Ta5NbN6 [Cm], -3% uniaxial strain along [010]
functional: PW91
remark: doubtful
density of states N(E) averaged over approximately E_F ± 0.4 eV: 0.112 states/eV per atom

tungsten(IV) telluride (WTe2), two-dimensional crystal
functional: RPBE
lowest zone-center optical phonon frequency (negative if imaginary): 116.6 cm⁻¹

hcp Rh [P63/mmc], at 1.5 GPa
functional: PET-OMat-S (machine-learned potential)
remark: without LO-TO splitting
highest optical phonon frequency at Γ: 242 cm⁻¹

Ge1 Si1 [No. 11], -2% biaxial strain in the (001) plane
functional: r2SCAN
lowest zone-center optical phonon frequency (negative if imaginary): 86.78 cm⁻¹

TiSSe, sheet, on the lattice of SnSSe
functional: PBEsol
calculated bandgap energy: 0.31 eV

Co3 Ge1 Ru1 Si3 [No. 146], +0.8% uniaxial strain along [11-20]
functional: PBE
density of states N(E) averaged over approximately E_F ± 0.2 eV: 0.573 states/eV per atom
near-E_F spin polarization: -54.30 %
largest local magnetic moment (spin contribution): 0.311 μB
E_strained − E_unstrained: 0.584 meV atom⁻¹
uniaxial stress σ (positive in tension): 1.859 GPa

In1 Li3 [No. 225], on the lattice of Li3Hg
functional: PBEsol
remark: without LO-TO splitting
highest optical phonon frequency at Γ: 381 cm⁻¹

B2 In1 N3 [No. 36], +1.5% biaxial strain in the (100) plane
functional: PBE
volume per atom: 8.8 Å³/atom